DFT results

Q: What does DFT (PBEsol) give for trizinc tellurate (Zn₃TeO₆) in #146 (under biaxial strain of -3.6% in the (0001) plane, other dimensions fixed)?
A: The hole effective mass (harmonic mean over directions) is 1.708 m0 and the average in-plane normal stress (+ tensile, − compressive) is -18.62 GPa.

Task: estimate the DFT (PBEsol) result for HfZrTi₂Si₈ in #38.
Answer: V/N 15 Å³ per atom

Task: estimate the r2SCAN meta-GGA result for Ag₃CuNi₂Sn₂ in #6 (uniaxial strain ε = +1% along [001]).
Answer: V/N 16 Å³ per atom

Task: estimate the PW91 result for BaZnOSe in #6 ((001)-plane biaxial strain: -3%).
Answer: hole effective mass (harmonic mean over directions) 0.607 m0

Q: What does MS2 give for ordered Al₀.₅Ga₀.₅Sb in #156?
A: The hole effective mass (harmonic mean over directions) is 0.132 m0.

Task: estimate the SevenNet-0 (machine-learned potential) result for ordered Hg₀.₅Zn₀.₅S in #156.
Answer: lowest zone-center optical phonon frequency (negative if imaginary) 45.87 cm^-1

Q: What does DFT (PBE) give for In2Ga3As5 in R3m (+2% biaxial strain in the (0001) plane, other dimensions held)?
A: The strain-induced change in total energy is 7.874 meV atom⁻¹ and the average in-plane normal stress (+ tensile, − compressive) is 2.394 GPa.

Task: estimate the r2SCAN meta-GGA result for Cu₂Cd₂N in #123 (at p = 3 GPa).
Answer: calculated band-gap energy 0.0 eV

Q: What does PBE+U give for LiYCo6O8 in R3?
A: The V/N is 11 Å³ per atom.

Q: What does MACE-MPA-0+D3(BJ) (machine-learned potential) give for Al₇As₄Sb₃ in #160?
A: The lowest zone-center optical phonon frequency (negative if imaginary) is 31.66 cm^-1.

Q: What does rev-vdW-DF2 give for tungstyl chloride (WO₂Cl₂) in #26 (uniaxial strain ε = -1% along [100]) (remark: doubtful)?
A: The hole effective mass (harmonic mean over directions) is 1.694 m0.

Q: What does vdW-DF-cx give for Sc₂GeSnO₇ in #8?
A: The conduction-band effective mass is 0.50 m0.